DFT results

GFN1-xTB (tight binding) gives InGa3As4 in P-4m2 a C44 of 26.53 GPa, a ν (Hill average) of 0.328, an estimated Vickers hardness (empirical correlation) of 3.537 GPa, a polycrystalline longitudinal sound velocity of 4.153 km s⁻¹, a transverse acoustic velocity v_T in polycrystalline form of 2.100 km s⁻¹ and a Debye temperature from elastic wave velocities of 241.7 K.